Computed values

GaPt₄Ba₂Sb₃ (space group P4̄m2, No. 115) by r2SCAN meta-GGA => interband ε_2 at 3 eV 7.5, interband ε_2 at 5 eV 7.1
KH₃P₂O₆ (space group P2₁/c, No. 14) by r2SCAN with spin–orbit coupling => valence-band spin-splitting energy 0.00 meV, linear spin-splitting coefficient for holes 0.00 eV Å, spin-orbit-induced spin splitting in the conduction band 0.00 meV, conduction band spin splitting parameter α_c 0.00 eV Å